First-principles data

We ran r²SCAN on Sr₃Al₂O₆ (strontium aluminum oxide) (I4/mmm, No. 139) and found that its reciprocal of the direction-averaged inverse hole effective mass is 1.093 mₑ.